Task: estimate the SevenNet-l3i5 (machine-learned potential) result for MnMoN2 (#187) (-1% biaxial strain in the (11-20) plane).
Answer: energy relative to the unstrained structure 3.201 meV per atom and avg. in-plane stress (+ = tension) -5.411 GPa

Task: estimate the PBE result for HgMnS2 (#156) (remark: not the ground state).
Answer: bulk modulus 55 GPa

Task: estimate the PBEsol result for YAl3N4 (#221) (on the lattice of ScAl3N4).
Answer: mh* (harmonic average over directions) 0.414 m_0

Task: estimate the RPBE result for Zr2VRu3Si3 (Amm2) (+5.4% shear strain between [100] and [010]).
Answer: net magnetization 0.16 Bohr magnetons per atom